Calculated properties

r2SCAN-L predicts that ZrTiGeSi3 (space group C2) (remark: doubtful: it includes the strain energy of another functional's geometry) has an energy of formation of -0.38 eV per atom.
r2SCAN predicts that AsMgNaO4 (space group I-4, no. 82) has an energy of formation of -2.12 eV per atom.
r2SCAN+SOC gives Br4Cl2PtTl2 (space group I4/mmm, no. 139) an energy of formation of -0.84 eV per atom.
r2SCAN+SOC gives C4Mo2NbV (space group Cmmm, no. 65) (remark: doubtful: it includes the strain energy of another functional's geometry) an energy of formation of -0.26 eV per atom.
PBEsol predicts that GeSiSn2 (space group Pmm2, no. 25) has an energy of formation of 0.11 eV per atom.
MACE-MPA-0 (machine-learned potential) gives Cd2S3TeZn2 (space group R3m, no. 160) an energy of formation of -0.59 eV per atom.
r2SCAN+SOC predicts that Cd2Na2SnTe4 (space group C2/m, no. 12) has an energy of formation of -0.61 eV per atom.
PET-OMat-S (machine-learned potential) predicts that AsCaNZn (space group P4/nmm, no. 129) has an energy of formation of -0.39 eV per atom.
PET-OMAD-S (machine-learned potential) gives Ti2RhAl3 (space group P3m1) an energy of formation of -0.33 eV per atom.
r2SCAN predicts that AuCdRhZn3 (space group I4/mmm, no. 139) has an energy of formation of -0.24 eV per atom.
optB88-vdW gives Na2AgRhCl6 (space group R3) (remark: doubtful: it includes the strain energy of another functional's geometry) an energy of formation of -1.26 eV per atom.
PBEsol gives D022 Pt3Ta an energy of formation of -0.73 eV per atom.
PET-MAD-S 1.6 (machine-learned potential) gives Ga5N4P (space group Imm2, no. 44) an energy of formation of -0.51 eV per atom.
LDA predicts that Ge5SSe2Te2 (space group Cm, no. 8) (remark: doubtful: it relaxed to a cell whose proportions differ from the given one's by over 8%) has an energy of formation of -0.20 eV per atom.
optPBE-vdW gives K4Li4Se3Te (space group Pm, no. 6) an energy of formation of -1.22 eV per atom.
PBEsol gives AgCuSiTe4Zn (space group I-4, no. 82) an energy of formation of -0.12 eV per atom.